DFT results

DFT (PBEsol) predicts that Li2LaAlO4 (I-42m) has an electron effective mass of 0.79 m_0.